Calculated properties

- IrSbTe (space group Pca2_1), (100) surface, 12.8 Å thick film: HSE06@PBE computed minimum direct energy gap 0.775 eV
- MoAl5 (space group R-3c), tungsten incorporated on the molybdenum sublattice (W_Mo), dopant: W, 25%: SCAN N(E) within ~0.4 eV of EF 0.249 states/eV per atom
- L12 PtNi3, (111) surface, 10.6 Å thick film: r2SCAN (remark: doubtful: it includes the strain energy of another functional's geometry) E_surf 1.8 J/m^2
- Ni3TeP3Cl3 (space group R3), nanosheet, 1-layer slab: PBE+D3(BJ) formation enthalpy -0.1 eV per atom
- Ti3Co3SiGe2 (space group P-6): PBE calculated density 6.735 g/cm3, average distance from each atom to its closest neighbor 2.422 Å, lattice parameter a 6.113 Å, c-axis lattice parameter 3.762 Å, mean Ge–neighbor distance (9 nearest neighbors) 2.524 Å, mean Si–neighbor distance (9 nearest neighbors) 2.493 Å
- ordered Ta0.5Nb0.5Ru3 (space group P4/mmm): PBEsol lattice parameter a 3.859 Å, c-axis lattice parameter 7.678 Å
- Al4TeSe2S (space group P3m1), Cl substituting for Se (site 1 of 2), 1 in 8: LDA (remark: doubtful: it includes the strain energy of another functional's geometry) substitution energy 0.4 eV
- VSnO4 (space group Cmmm), neutral vanadium monovacancy (v_V), supercell of 24 atoms: PBEsol average nearest-neighbor outward relaxation at the defect site 0.152 Å, largest host-atom relaxation distance 0.326 Å
- YGaSc3InN6 (space group Cm): PBE (remark: doubtful) electron effective mass 0.41 m0
- CoCl2 (space group P-3m1), nanosheet, 1-layer slab: LDA maximum spin magnetic moment on a single atom 2.404 μ_B
- ZnS (space group P3m1), aluminum incorporated on the zinc sublattice (Al_Zn), 1 out of 18: PBE lattice parameter a 3.868 Å, c-axis lattice parameter 6.329 Å, mean dopant-site bond length (CN = 4) 2.309 Å, volume change per atom 1.508 %
- Sr2TiSnO6 (space group I4/m), (100) surface, 8.4 Å thick film: HSEsol computed energy gap 3.9 eV
- Cd3S2Se (space group P-3m1), nitrogen incorporated on the sulfur sublattice (N_S), 1 out of 8: LDA N(E) within ~0.4 eV of EF 0.363 states/eV per atom
- GeSi2N4 (space group P2_1/m), oxygen incorporated on the nitrogen sublattice (O_N) (site 3 of 4), 1 out of 16: LDA (remark: doubtful: the moment doesn't fit the electron count, so bands are partly filled on this k-mesh) total spin moment per cell 0.851 μ_B, maximum spin magnetic moment on a single atom 0.257 μ_B
- AgSbBr4 (space group P2/m), nanosheet, 1-layer slab: PBE0@PBE computed energy gap 3.5 eV
- half-Heusler MgCuBi, (110) surface, 11.2 Å thick film: PBE+D3(BJ) (remark: doubtful: it includes the strain energy of another functional's geometry) E_surf 1.0 J/m^2
- Ta5MoC6 (space group C2/m), (100) surface, 14.1 Å film: PBEsol E_surf 3.5 J/m^2
- ordered W0.5Mo0.5Te2 (space group P2_1/m), antimony incorporated on the tellurium sublattice (Sb_Te) (site 1 of 4), dopant: Sb, 6.25%: PBE+D3(BJ) N(E) within ~0.4 eV of EF 0.325 states/eV per atom
- IrCo5 (space group Cmmm): MACE-MPA-0 (machine-learned potential) formation enthalpy 0.0 eV per atom
- Fe2CoNi (space group Imm2), (100) surface, 6.2 Å film: PBE N(E) within ~0.2 eV of EF 0.910 states/eV per atom, spin polarization around the Fermi energy -64.85 %, maximum spin magnetic moment on a single atom 2.908 μ_B
- ordered In0.75Ga0.25P (space group P-43m): PBEsol incompressibility 71 GPa
- WRuO4 (space group Cmmm): PBE lowest zone-center optical phonon frequency (negative if imaginary) 135.1 cm^-1
- NiSi2 (space group Fm-3m), (111) surface, 9.4 Å thick film: PBEsol work function 4.6 eV [expt.: NiSi2 (Fm-3m): work function 5.03 eV]
- lonsdaleite Ge, (10-10) surface, H-terminated 3.5 Å slab: HSE06 computed minimum direct energy gap 2.170 eV
- HfTaNbC3 (space group P3m1), neutral tantalum on the hafnium site (Ta_Hf), relative to the pure elements, supercell of 24 atoms: r2SCAN+rVV10 (remark: doubtful: it includes the strain energy of another functional's geometry) E_form 1.1 eV
- Zr2AlN (space group P6_3/mmc), carbon incorporated on the nitrogen sublattice (C_N), 1 out of 8: PBE substitution energy 1.4 eV
- TaN, (11-20) surface slab, film thickness ~7 Å: HSEsol (remark: doubtful: this k-mesh is coarse for a metal) work function 4.7 eV
- ordered Hf0.5Zr0.5S0.5Se1.5 (space group Pm), nanosheet, 2L: LDA (remark: doubtful) valence band maximum below the vacuum level 5.8 eV
- Zn2SnGeN4 (space group Pc): PBEsol electron effective mass 0.11 m0
- InGaAlP3 (space group P3m1), (11-20) surface, 5.9 Å thick film: r2SCAN electron affinity (EA) 4.9 eV
- LiMg2Ga (space group Fm-3m): optB88-vdW (remark: doubtful: the k-mesh, or the interpolation on it, may be too coarse) N(E) within ~0.4 eV of EF 0.198 states/eV per atom
- Si5C (space group I-4m2): GFN1-xTB (tight binding) N(E) within ~0.4 eV of EF 0.086 states/eV per atom